With r2SCAN, we obtain for a vacancy–vacancy defect pair (V$_{\mathrm{Hf}}$–V$_{\mathrm{O}}$) in orthorhombic hafnium oxide in Pca2$_1$, No. 29 (remark: v_Hf–v_O(-4) may not be converged; v_Hf(-4) may not be converged; v_Hf can rearrange into a lower defect) a pairing energy for V$_{\mathrm{Hf}}$ (q = -4) + V$_{\mathrm{O}}$ (q = 0) → (V$_{\mathrm{Hf}}$–V$_{\mathrm{O}}$) (q = -4) (positive if bound) of 0.25 eV.